Simulation summary

r2SCAN meta-GGA run on La2InSn9 [No. 123] finished: unscreened plasma energy of free electrons = 4.49 eV, least unscreened plasma energy over polarisations = 4.35 eV, lowest plasmon = 13.22 eV, plasmonic quality −ε1/ε2 at 633 nm = 1.0, sunlight absorbed by an opaque piece = 20 %, daylight through a 10 nm film = 16 %
r2SCAN meta-GGA run on Ni4Pd [No. 71] finished: unscreened plasma energy of free electrons = 6.71 eV, least unscreened plasma energy over polarisations = 6.53 eV, plasmonic quality −ε1/ε2 at 633 nm = 0.77, sunlight absorbed by an opaque piece = 25 %, daylight through a 10 nm film = 20 %, width of hyperbolic range = 0.00 eV
r2SCAN meta-GGA run on Sr2Mg2Au [No. 15] finished: unscreened plasma energy of free electrons = 3.20 eV, least unscreened plasma energy over polarisations = 2.64 eV, lowest plasmon = 8.94 eV, plasmonic quality −ε1/ε2 at 633 nm = 0.80, sunlight absorbed by an opaque piece = 31 %, daylight through a 10 nm film = 40 %
r2SCAN+rVV10 run on CuIn2Se3S [No. 1] finished: unscreened plasma energy of free electrons = 2.49 eV, least unscreened plasma energy over polarisations = 2.32 eV, lowest plasmon = 1.31 eV, width of clear window above plasmon = 0.00 eV, sunlight absorbed by an opaque piece = 72 %, daylight through a 10 nm film = 84 %
r2SCAN meta-GGA run on Ir2PdAl8 [Immm] finished: unscreened plasma energy of free electrons = 4.16 eV, least unscreened plasma energy over polarisations = 3.65 eV, lowest plasmon = 18.29 eV, sunlight absorbed by an opaque piece = 44 %, daylight through a 10 nm film = 21 %, width of hyperbolic range = 0.00 eV
r2SCAN meta-GGA run on CaY3Ru2 [No. 123] finished: unscreened plasma energy of free electrons = 3.85 eV, least unscreened plasma energy over polarisations = 3.43 eV, lowest plasmon = 11.35 eV, plasmonic quality −ε1/ε2 at 633 nm = 0.30, sunlight absorbed by an opaque piece = 44 %, daylight through a 10 nm film = 37 %
r2SCAN meta-GGA run on NiPtCuZn [No. 216] finished: unscreened plasma energy of free electrons = 5.40 eV, lowest plasmon = 14.16 eV, plasmonic quality −ε1/ε2 at 633 nm = 0.22, sunlight absorbed by an opaque piece = 37 %, daylight through a 10 nm film = 22 %, mean interband ε2 from 800 to 2500 nm = 34
r2SCAN meta-GGA run on Ti4V2Si3C3 [C2/c] finished: unscreened plasma energy of free electrons = 3.62 eV, least unscreened plasma energy over polarisations = 2.67 eV, lowest plasmon = 20.41 eV, sunlight absorbed by an opaque piece = 46 %, daylight through a 10 nm film = 27 %, width of hyperbolic range = 0.00 eV
r2SCAN meta-GGA run on Hf4In2CN [No. 164] finished: unscreened plasma energy of free electrons = 3.61 eV, least unscreened plasma energy over polarisations = 2.68 eV, lowest plasmon = 14.73 eV, sunlight absorbed by an opaque piece = 47 %, daylight through a 10 nm film = 23 %, width of hyperbolic range = 0.00 eV
r2SCAN meta-GGA run on Cu5Au6Ga [No. 10] finished: unscreened plasma energy of free electrons = 7.54 eV, plasmonic quality −ε1/ε2 at 633 nm = 1.7, sunlight absorbed by an opaque piece = 22 %, daylight through a 10 nm film = 42 %, width of hyperbolic range = 0.00 eV, mean interband ε2 from 800 to 2500 nm = 29
r2SCAN meta-GGA run on Ti5TaRu6 [No. 71] finished: unscreened plasma energy of free electrons = 4.36 eV, least unscreened plasma energy over polarisations = 4.23 eV, lowest plasmon = 10.68 eV, sunlight absorbed by an opaque piece = 44 %, daylight through a 10 nm film = 11 %, width of hyperbolic range = 0.00 eV
r2SCAN meta-GGA run on Y3ScPd12 [No. 123] finished: unscreened plasma energy of free electrons = 4.46 eV, lowest plasmon = 9.46 eV, sunlight absorbed by an opaque piece = 50 %, daylight through a 10 nm film = 17 %, width of hyperbolic range = 0.00 eV, mean interband ε2 from 800 to 2500 nm = 6.4
r2SCAN meta-GGA run on Ca2In8Bi [No. 123] finished: unscreened plasma energy of free electrons = 5.30 eV, least unscreened plasma energy over polarisations = 5.15 eV, lowest plasmon = 11.40 eV, plasmonic quality −ε1/ε2 at 633 nm = 1.1, sunlight absorbed by an opaque piece = 22 %, daylight through a 10 nm film = 20 %
r2SCAN meta-GGA run on Y2AgZn16 [No. 160] finished: unscreened plasma energy of free electrons = 3.95 eV, lowest plasmon = 12.18 eV, sunlight absorbed by an opaque piece = 35 %, daylight through a 10 nm film = 16 %, width of hyperbolic range = 0.00 eV, mean interband ε2 from 800 to 2500 nm = 49
r2SCAN meta-GGA run on Ba2Pd4GeAs3 [No. 115] finished: unscreened plasma energy of free electrons = 3.98 eV, least unscreened plasma energy over polarisations = 2.09 eV, lowest plasmon = 12.56 eV, plasmonic quality −ε1/ε2 at 633 nm = 0.72, sunlight absorbed by an opaque piece = 42 %, daylight through a 10 nm film = 54 %
r2SCAN+rVV10 run on Ba2GaBiSb [No. 59] finished: unscreened plasma energy of free electrons = 3.12 eV, least unscreened plasma energy over polarisations = 0.97 eV, lowest plasmon = 10.14 eV, sunlight absorbed by an opaque piece = 61 %, daylight through a 10 nm film = 43 %, width of hyperbolic range = 0.72 eV
r2SCAN meta-GGA run on Y3Mg3RhPtCu [P-6] finished: unscreened plasma energy of free electrons = 3.34 eV, least unscreened plasma energy over polarisations = 2.64 eV, lowest plasmon = 12.17 eV, plasmonic quality −ε1/ε2 at 633 nm = 0.42, sunlight absorbed by an opaque piece = 35 %, daylight through a 10 nm film = 28 %
r2SCAN meta-GGA run on CaZn2Ga3 [P6/mmm] finished: unscreened plasma energy of free electrons = 7.55 eV, lowest plasmon = 12.94 eV, plasmonic quality −ε1/ε2 at 633 nm = 0.28, sunlight absorbed by an opaque piece = 26 %, daylight through a 10 nm film = 17 %, width of hyperbolic range = 0.00 eV
r2SCAN meta-GGA run on Ag3Ga8Al2 [No. 12] finished: unscreened plasma energy of free electrons = 5.80 eV, least unscreened plasma energy over polarisations = 5.16 eV, lowest plasmon = 13.44 eV, plasmonic quality −ε1/ε2 at 633 nm = 0.85, sunlight absorbed by an opaque piece = 22 %, daylight through a 10 nm film = 11 %
r2SCAN meta-GGA run on NbVMo [No. 74] finished: unscreened plasma energy of free electrons = 4.33 eV, least unscreened plasma energy over polarisations = 4.09 eV, lowest plasmon = 10.29 eV, sunlight absorbed by an opaque piece = 38 %, daylight through a 10 nm film = 11 %, width of hyperbolic range = 0.00 eV
r2SCAN meta-GGA run on TiTaCrRh [No. 216] finished: unscreened plasma energy of free electrons = 2.97 eV, lowest plasmon = 10.54 eV, sunlight absorbed by an opaque piece = 37 %, daylight through a 10 nm film = 8 %, mean interband ε2 from 800 to 2500 nm = 49
r2SCAN+rVV10 run on AcCuSb2 [No. 129] finished: unscreened plasma energy of free electrons = 4.73 eV, least unscreened plasma energy over polarisations = 0.94 eV, lowest plasmon = 13.39 eV, sunlight absorbed by an opaque piece = 50 %, daylight through a 10 nm film = 35 %, width of hyperbolic range = 0.99 eV
r2SCAN meta-GGA run on CaLa3Rh2Si6 [P6/mmm] finished: unscreened plasma energy of free electrons = 2.80 eV, lowest plasmon = 13.83 eV, sunlight absorbed by an opaque piece = 52 %, daylight through a 10 nm film = 27 %, width of hyperbolic range = 0.00 eV, mean interband ε2 from 800 to 2500 nm = 21
r2SCAN+rVV10 run on BaMgAgSb2 [No. 119] finished: unscreened plasma energy of free electrons = 3.32 eV, least unscreened plasma energy over polarisations = 2.58 eV, lowest plasmon = 11.44 eV, sunlight absorbed by an opaque piece = 59 %, daylight through a 10 nm film = 40 %, width of hyperbolic range = 0.00 eV
r2SCAN meta-GGA run on CrMnIrAl [No. 216] finished: unscreened plasma energy of free electrons = 3.81 eV, lowest plasmon = 19.39 eV, sunlight absorbed by an opaque piece = 51 %, daylight through a 10 nm film = 23 %, mean interband ε2 from 800 to 2500 nm = 15
r2SCAN meta-GGA run on CaRuP [No. 129] finished: unscreened plasma energy of free electrons = 3.36 eV, least unscreened plasma energy over polarisations = 3.19 eV, lowest plasmon = 17.63 eV, sunlight absorbed by an opaque piece = 53 %, daylight through a 10 nm film = 33 %, width of hyperbolic range = 0.00 eV
r2SCAN meta-GGA run on CaY2Ga6 [No. 191] finished: unscreened plasma energy of free electrons = 3.84 eV, lowest plasmon = 13.80 eV, plasmonic quality −ε1/ε2 at 633 nm = 0.16, sunlight absorbed by an opaque piece = 50 %, daylight through a 10 nm film = 33 %, width of hyperbolic range = 0.00 eV
r2SCAN meta-GGA run on Y2Pd4GaAl3 [P-4m2] finished: unscreened plasma energy of free electrons = 5.22 eV, least unscreened plasma energy over polarisations = 4.05 eV, lowest plasmon = 13.80 eV, plasmonic quality −ε1/ε2 at 633 nm = 1.2, sunlight absorbed by an opaque piece = 31 %, daylight through a 10 nm film = 46 %
r2SCAN meta-GGA run on Ca2Ag [No. 189] finished: unscreened plasma energy of free electrons = 3.58 eV, least unscreened plasma energy over polarisations = 3.27 eV, lowest plasmon = 3.57 eV, width of clear window above plasmon = 0.00 eV, plasmonic quality −ε1/ε2 at 633 nm = 1.5, sunlight absorbed by an opaque piece = 27 %
r2SCAN meta-GGA run on Ti5Sn3Se [No. 193] finished: unscreened plasma energy of free electrons = 2.18 eV, least unscreened plasma energy over polarisations = 1.93 eV, lowest plasmon = 17.28 eV, sunlight absorbed by an opaque piece = 47 %, daylight through a 10 nm film = 28 %, width of hyperbolic range = 0.00 eV
r2SCAN+rVV10 run on Ba2CuAu3Bi4 [P-4m2] finished: unscreened plasma energy of free electrons = 3.97 eV, least unscreened plasma energy over polarisations = 1.98 eV, lowest plasmon = 10.83 eV, sunlight absorbed by an opaque piece = 47 %, daylight through a 10 nm film = 26 %, width of hyperbolic range = 0.00 eV
r2SCAN meta-GGA run on Hf2CuSi4 [No. 63] finished: unscreened plasma energy of free electrons = 3.53 eV, least unscreened plasma energy over polarisations = 2.16 eV, lowest plasmon = 19.10 eV, sunlight absorbed by an opaque piece = 44 %, daylight through a 10 nm film = 19 %, width of hyperbolic range = 0.00 eV